{"compound": "melt-quenched amorphous InGaZnO4 (quench rate 3 K/ps)", "system": "Ga atom (bonded to 4 O at 1.82 to 1.86 Å), sample 4, generated by quenching, no defect introduced", "method": "r2SCAN", "remark": "such values missed their lab check; a learned potential made the glass; the sign means little, as η is near 1", "NQCC C_Q for Ga-71 [MHz]": -14.4, "EFG asymmetry parameter η": 0.90}